First-principles data

A sheet of 2H-WTe2 (space group P63/mmc) (2 layers) was studied in vdW-DF2 (remark: doubtful), where its hole mass (harmonic mean over directions) equals 0.445 m_e.

Y4Hf2TiSnO14 (space group C2/m) was studied in GGA-PBEsol, where its hole mass (harmonic mean over directions) equals 1.066 m_e and its energy of mixing from Y4Ti3SnO14 and Y4Hf3SnO14 in the R-3m structure equals 1.564 meV/atom.

YScIn2N4 (space group Cm) was studied in GGA-PBEsol, where its hole mass (harmonic mean over directions) equals 0.557 m_e.

Within mBJ, ordered Sn0.25Ge0.5Si0.25O2 (space group C2) is found to have a hole mass (harmonic mean over directions) of 4.342 m_e.